First-principles data

| Compound | Space group | Case | Theory | Remark | Result | measured |
|---|---|---|---|---|---|---|
| Th-Tl compound ThTl₃ | #221 | - | r2SCAN+SOC | - | theoretical band gap 0.00 eV | band gap = 0 eV (a metal, no gap) |
| AlBN₂ | #156 | (112̄0) surface plane, 5.7 Å film | WC | - | electron affinity 2.75 eV | - |
| TiNbO₄ (titanium niobium oxide) | #65 | (010) surface plane, 13.6 Å film | WC | doubtful: it includes the strain energy of another functional's geometry | surface energy 0.64 J/m2 | - |
| Zn₂PBr | #156 | sheet, 2 layers | hybrid DFT (HSE06) | - | ionization energy 4.44 eV | - |